Simulation summary

## scandium-doped wurtzite AlN (41.7% of cation sites), (0001) film, -2% biaxial strain, one Al28Sc20N48 SQS, single-domain
r²SCAN+rVV10 results
remark: not checked against measurements
piezoelectric modulus d33,f of a laterally clamped film along the surface normal: 8.83 pm/V

## polar orthorhombic (Pca21) ZrO2 with La on 6.25% of the cation sites and compensating vacancies on 1.56% of the O sites, (111) film at -2% biaxial strain, one quasi-random Zr30La2O63 cell, single domain, axis 1 the long one and 3 along the polarization as counted from fluorite
r2SCAN meta-GGA results
remark: not checked against measurements
piezoelectric modulus d33,f of a laterally clamped film along the surface normal: -6.74 pm/V

## yttrium-doped wurtzite AlN (8.33% of cation sites), (0001) film, -3% biaxial strain, one Al44Y4N48 SQS, single-domain
DFT-LDA results
remark: the same calculation in r2SCAN+rVV10 missed its lab check
piezoelectric modulus d33,f of a laterally clamped film along the surface normal: 3.20 pm/V

## polar Pca2₁ phase of HfO2 with 3.12 cat.% Sr and compensating vacancies on 1.56% of O sites, (111) thin film under +3% epitaxial strain, equal biaxial, one Hf31SrO63 SQS supercell, single-domain, Cartesian 1 along the longest lattice vector of the polar cell, 3 along +P with fluorite as the zero of polarization
r2SCAN meta-GGA results
remark: not checked against measurements; functionals disagree widely
piezoelectric modulus d33,f of a laterally clamped film along the surface normal: -2.58 pm/V

## scandium-doped wurtzite GaN (16.7% of cation sites), (0001) film, -3% biaxial strain, one Ga40Sc8N48 SQS, single-domain
DFT-LDA results
remark: the same calculation in r2SCAN+rVV10 missed its lab check
piezoelectric modulus d33,f of a laterally clamped film along the surface normal: 1.52 pm/V

## wurtzite AlN co-doped with Zn (16.7% of cation sites) and Zr (16.7% of cation sites), (0001) film, 0% biaxial strain, one Al32Zn8Zr8N48 SQS, single-domain
r2SCAN meta-GGA results
remark: the same calculation in r2SCAN+rVV10 missed its lab check
piezoelectric modulus d33,f of a laterally clamped film along the surface normal: 7.56 pm/V

## polar Pca2₁ phase of Hf0.5Zr0.5O2 with 6.25 cat.% Er and compensating vacancies on 1.56% of O sites, (001) thin film under 0% epitaxial strain, equal biaxial, one Hf15Zr15Er2O63 SQS supercell, single-domain, Cartesian 1 along the longest lattice vector of the polar cell, 3 along +P with fluorite as the zero of polarization
DFT-LDA results
remark: not checked against measurements
piezoelectric modulus d33,f of a laterally clamped film along the surface normal: -3.95 pm/V

## polar Pca2₁ phase of Hf0.5Zr0.5O2 with 12.5 cat.% Ga and compensating vacancies on 3.12% of O sites, (111) thin film under +2% epitaxial strain, equal biaxial, one Hf14Zr14Ga4O62 SQS supercell, single-domain, Cartesian 1 along the longest lattice vector of the polar cell, 3 along +P with fluorite as the zero of polarization
r²SCAN+rVV10 results
remark: not checked against measurements; the polar phase is strongly distorted
piezoelectric modulus d33,f of a laterally clamped film along the surface normal: 1.31 pm/V

## vacancy-compensated 12.5 cation% La-doped HfO2 in the polar Pca21 structure (3.12% of O sites vacant, dopants grouped on neighbouring cation sites), σ = 0, Hf28La4O62 simulation cell, monodomain, direction 1 = longest axis, direction 3 = +P defined from the fluorite structure
HSE06 hybrid DFT results
remark: not checked against measurements; the polar phase is strongly distorted; functionals disagree widely
d33,f of a substrate-clamped film along the c axis: -1.48 pm/V

## wurtzite GaN co-doped with Zn (16.7% of cation sites) and Zr (16.7% of cation sites), (0001) film, -2% biaxial strain, one Ga32Zn8Zr8N48 SQS, single-domain
r²SCAN+rVV10 results
remark: this method missed its lab check
piezoelectric modulus d33,f of a laterally clamped film along the surface normal: 3.93 pm/V

## polar orthorhombic Hf0.5Zr0.5O2 (space group 29) with a cation-site Ge fraction of 9.38%, zero stress, single Zr15Hf14Ge3O64 SQS, single domain, axis 1 ∥ long axis, axis 3 ∥ P (fluorite reference)
DFT-LDA results
remark: not checked against measurements
d33,f of a substrate-clamped film along the c axis: -4.56 pm/V

## polar Pca2₁ phase of ZrO2 with 3.12 cat.% Mg and compensating vacancies on 1.56% of O sites, (111) thin film under -2% epitaxial strain, equal biaxial, one Zr31MgO63 SQS supercell, single-domain, Cartesian 1 along the longest lattice vector of the polar cell, 3 along +P with fluorite as the zero of polarization
r2SCAN meta-GGA results
remark: not checked against measurements
piezoelectric modulus d33,f of a laterally clamped film along the surface normal: -4.09 pm/V

## polar Pca2₁ phase of Hf0.5Zr0.5O2 with 6.25 cat.% Ca and compensating vacancies on 3.12% of O sites, (111) thin film under -2% epitaxial strain, equal biaxial, one Hf15Zr15Ca2O62 SQS supercell, single-domain, Cartesian 1 along the longest lattice vector of the polar cell, 3 along +P with fluorite as the zero of polarization
DFT (PBEsol) results
remark: not checked against measurements
piezoelectric modulus d33,f of a laterally clamped film along the surface normal: -4.98 pm/V

## polar orthorhombic (Pca21) HfO2, monodomain (001) film at a biaxial strain of +1%, Voigt axes set with 1 on the long axis and 3 on the polarization vector counted from the fluorite structure
r2SCAN meta-GGA results
remark: not checked against measurements
piezoelectric modulus d33,f of a laterally clamped film along the surface normal: -4.12 pm/V

## wurtzite AlN with Si on 6.25% of the cation sites and compensating vacancies on 2.08% of the cation sites, (0001) film at +1% biaxial strain, one quasi-random Al44Si3N48 cell, single domain
DFT-LDA results
remark: the same calculation in r2SCAN+rVV10 missed its lab check
piezoelectric modulus d33,f of a laterally clamped film along the surface normal: 5.67 pm/V

## polar orthorhombic (Pca21) HfO2 with Ba on 3.12% of the cation sites and compensating vacancies on 1.56% of the O sites, (001) film at 0% biaxial strain, one quasi-random Hf31BaO63 cell, single domain, axis 1 the long one and 3 along the polarization as counted from fluorite
r²SCAN+rVV10 results
remark: not checked against measurements
piezoelectric modulus d33,f of a laterally clamped film along the surface normal: -3.71 pm/V